| Compound | Space group | Case | Functional | Result |
|---|---|---|---|---|
| B1 yttrium monotelluride | - | (100) surface | r2SCAN | vacuum work function 3.21 eV |
| gadolinium pyrosilicate | No. 14 | S_i | r2SCAN | E_b of one added S atom -3.26 eV; ΔV on adding one S atom 24.4 Å^3; M_tot(host cell + one S atom) − M_tot(host cell) 0.00 μB |
| manganese titanate | No. 161 | (11-20) surface | r²SCAN+U | energy change upon NH3 adsorption on a metal or metalloid ion -1.14 eV |
| BiGaS3 | Ama2 | - | G₀W₀@r²SCAN | calculated G₀W₀ quasiparticle band gap 2.66 eV |